Computed values

When orthorhombic ordered InP0.5As0.5 (space group Pmn21) is calculated with r²SCAN, the unit-cell edge length a is 4.236 Å, the unit-cell edge length b is 7.343 Å and the lattice constant c is 6.958 Å.